Simulation summary

When Li2Ca3Cl8 (space group Cmce) is calculated with r²SCAN+rVV10, the calculated electronic band gap is 5.9 eV. When GaMn2Ni5 (space group #139) is calculated with r2SCAN meta-GGA, the calculated electronic band gap is 0.0 eV. We ran GW (G0W0@r²SCAN) on ZnGeAsP (space group I212121) and found that its calculated electronic band gap is 1.7 eV. We ran HSE06 hybrid DFT on CuInSn (space group #12) and found that its calculated electronic band gap is 0.0 eV.